| Formula | Case | Method | Remark | Result |
|---|---|---|---|---|
| gaseous SnCl4(PH3) | name: tetrachloro(phosphine)tin | CCSD(T)//ωB97X-D3(BJ) | not checked against measurements; DFT may falsely share the charge between the ion's pieces | adiabatic ionization energy (AIE) with the cation as a loose complex of fragments 9.27 eV |
| gaseous Mn(NH2)(CO)3 | name: amidotricarbonylmanganese | ωB97M-V//ωB97X-D3(BJ) | not checked against measurements; unsure, as CCSD(T) disagrees; a ground state's spin is unsure | adiabatic ionisation potential (AIP) 6.66 eV |
| gaseous AlCl(hmds) | name: (bis(trimethylsilyl)amido)chloroaluminium | ωB97M-V//ωB97X-D3(BJ) | not checked against measurements | adiabatic IP (cation undergoes rearrangement) 5.81 eV |
| gaseous GeH2(hmds) | name: (bis(trimethylsilyl)amido)dihydridogermanium | ωB97M-V//ωB97X-D3(BJ) | not checked against measurements | adiabatic ionisation potential (AIP) 6.23 eV |
| gaseous Pd(OH)(dmap) | name: (1-dimethylamino-2-propoxo)(hydroxo)palladium | B2GP-PLYP-D3(BJ)//ωB97X-D3(BJ) | not checked against measurements; the ion is at best metastable | adiabatic ionisation potential (AIP) 7.60 eV |
| gaseous VH(vinyl)2 | name: hydridodivinylvanadium | ωB97M-V//ωB97X-D3(BJ) | not checked against measurements | adiabatic IP (cation undergoes rearrangement) 5.67 eV |
| gaseous NbF4(NEtMe) | name: (ethylmethylamido)tetrafluoroniobium | r2SCAN-D4//ωB97X-D3(BJ) | not checked against measurements; the ion is at best metastable | adiabatic ionisation potential (AIP) 8.47 eV |
| gaseous InCl(NEt2) | name: chloro(diethylamido)indium | CCSD(T)//ωB97X-D3(BJ) | not checked against measurements; the ion is at best metastable | adiabatic ionisation potential (AIP) 6.89 eV |